Simulation summary

According to r2SCAN, monoclinic LiNb18Ga11 (C2, No. 5) has a shear modulus of 103 GPa and a Young's modulus E of 257 GPa.
At the r2SCAN level, Mg5Zn6 (Cmmm) shows a shear modulus of 37 GPa and a Young's modulus E of 93 GPa.
At the r2SCAN level, orthorhombic BiO(NO3) (Aem2, No. 39) shows a shear modulus of 17 GPa and a Young's modulus E of 43 GPa.
At the r2SCAN level, trigonal ZrTi2O6 (P-31m, No. 162) shows a shear modulus of 112 GPa and a Young's modulus E of 289 GPa.
According to r2SCAN+rVV10, tetragonal ScPd5Sn (P4/mmm, No. 123) has a shear modulus of 59 GPa and a Young's modulus E of 156 GPa.
According to r2SCAN+rVV10, orthorhombic BaZn2 (Imma, No. 74) has a shear modulus of 10 GPa and a Young's modulus E of 28 GPa.
At the r2SCAN level, tetragonal Ni4Cu3 (I4/mmm, No. 139) shows a shear modulus of 82 GPa and a Young's modulus E of 215 GPa.
According to r2SCAN+rVV10, tetragonal SrIrBe (P4/nmm, No. 129) has a shear modulus of 20 GPa and a Young's modulus E of 51 GPa.